InGaO$_{3}$ [No. 161], -0.8% axial strain in the [11$\bar{2}$0] direction / SevenNet-l3i5 (machine-learned potential) / E$_{strained}$ − E$_{unstrained}$: 0.459 meV per atom / σ$_{uniaxial}$ (tensile > 0): -1.603 GPa
fcc Pd / LDA / K$_{0}$: 228 GPa; vs experimental value: bulk modulus 195 GPa (fcc, 0 K)